Simulation summary

As measured, Fe (δ, Im-3m) has a mean surface energy of 1.91 J/m² (at melting point, in argon, zero creep). When the (321) surface of ferrite (iron) is calculated with r2SCAN, the surface energy is 2.6 J/m2.
We ran r2SCAN on the (310) CsCl-type strontia surface (remark: perhaps lowered by a distortion) and found that its surface energy is 0.7 J/m2.
When barium bromoiodide (BaIBr) in Pnma, #62 is calculated with PBEsol, with the gap widened to HSE06's, the electronic dielectric constant with a scissor shift to the HSE06 band gap is 3.8 and the ε$_{static}$ (E$_{g}$ widened to the HSE06 value) is 10.2.
We ran linear response in r²SCAN on Al$_{3}$Ge in Pm-3m, #221 and found that its λ$_{ep}$ (r2SCAN, with any SOC correction) is 0.98.
We ran r²SCAN+rVV10 on In$_{4}$As$_{3}$S in I-42m, #121 and found that its G is 12 GPa and its elastic modulus is 34 GPa.
We ran r2SCAN on Zr$_{2}$Co$_{2}$In in P4/mbm, #127 and found that its average volume per atom is 17 Å³ per atom.
We ran vdW-DF3-opt2 on SrRhBe in P4/nmm, #129 and found that its formation energy from the elements is -0.4 eV/atom.
We ran HSE06 on AgCd$_{2}$AlS$_{4}$ in Pmn2$_{1}$, #31 and found that its calculated E$_{g}$ is 2.6 eV.